Calculated properties

Within EAM (force field), Fe$_{3}$Co$_{4}$Pt$_{5}$ (Pmmm, No. 47) is found to have a shear modulus (Hill average) of 56.97 GPa, a Young's modulus (Hill average) of 156.6 GPa, a Poisson's ratio (Hill average) of 0.374, a longitudinal speed of sound in a polycrystal of 4.315 km/s, a transverse speed of sound in a polycrystal of 1.935 km/s and an elastic Debye temperature of 279.7 K.

Within PBE+D3(BJ)-ATM, Ba$_{2}$SnZrO$_{6}$ (P4/mmm, No. 123) is found to have a shear modulus (Hill average) of 93.43 GPa, a Young's modulus (Hill average) of 231.8 GPa, an elastic constant C11 of 283.3 GPa, an elastic constant C12 of 79.07 GPa and an elastic constant C13 of 81.26 GPa.